Simulation summary

Cr2OSe (P21/m) by DFT (r2SCAN) → number of electrons in occupied 3d states per Cr atom 4.6, chromium 3d band centre (filled states only, valence band top at zero) -1.89 eV, number of electrons in occupied 2p states per O atom 5.1, oxygen 2p band centre (filled states only, valence band top at zero) -5.47 eV, number of electrons in occupied 4p states per Se atom 4.8, selenium 4p band centre (filled states only, valence band top at zero) -4.08 eV
Zr4AsN2S (P-6m2) by DFT (r2SCAN) → number of electrons in occupied 2p states per N atom 4.1, centroid of the occupied N 2p PDOS (E_F = 0) -5.44 eV, number of electrons in occupied 3p states per S atom 4.6, centroid of the occupied S 3p PDOS (E_F = 0) -5.62 eV
Ba2Pd4AuGa3 (P-4m2) by DFT (r2SCAN) → number of electrons in occupied 4s states per Ga atom 1.4, centroid of the occupied Ga 4s PDOS (E_F = 0) -6.26 eV, number of electrons in occupied 4p states per Ga atom 2.2, centroid of the occupied Ga 4p PDOS (E_F = 0) -2.64 eV
Sc2HfAu3 (Cmmm) by DFT (r2SCAN) → number of electrons in occupied 3d states per Sc atom 1.8, centroid of the occupied Sc 3d PDOS (E_F = 0) -2.45 eV, number of electrons in occupied 5d states per Hf atom 3.1, centroid of the occupied Hf 5d PDOS (E_F = 0) -2.88 eV, number of electrons in occupied 5d states per Au atom 9.5, centroid of the occupied Au 5d PDOS (E_F = 0) -5.37 eV
K2CrNp2S6 (C2/m) by r2SCAN+rVV10 → number of electrons in occupied 3p states per K atom 6.0, potassium 3p band centre (filled states only, valence band top at zero) -14.36 eV, number of electrons in occupied 3d states per Cr atom 4.6, chromium 3d band centre (filled states only, valence band top at zero) -2.81 eV, number of electrons in occupied 6d states per Np atom 2.1, number of electrons in occupied 5f states per Np atom 4.0
ZrPtCuIn (F-43m) by DFT (r2SCAN) → number of electrons in occupied 5s states per In atom 1.2, centroid of the occupied In 5s PDOS (E_F = 0) -6.66 eV, number of electrons in occupied 5p states per In atom 2.6, centroid of the occupied In 5p PDOS (E_F = 0) -3.34 eV
Cs4AgAuAs2 (C2/m) by r2SCAN+rVV10 → number of electrons in occupied 5p states per Cs atom 6.0, cesium 5p band centre (filled states only, valence band top at zero) -9.86 eV, number of electrons in occupied 4d states per Ag atom 9.8, silver 4d band centre (filled states only, valence band top at zero) -4.23 eV, number of electrons in occupied 5d states per Au atom 9.7, gold 5d band centre (filled states only, valence band top at zero) -3.79 eV
CoNi5Ir2 (Pbam) by DFT (r2SCAN) → number of electrons in occupied 3d states per Co atom 7.6, centroid of the occupied Co 3d PDOS (E_F = 0) -3.13 eV, number of electrons in occupied 3d states per Ni atom 8.7, centroid of the occupied Ni 3d PDOS (E_F = 0) -2.41 eV, number of electrons in occupied 5d states per Ir atom 8.1, centroid of the occupied Ir 5d PDOS (E_F = 0) -3.41 eV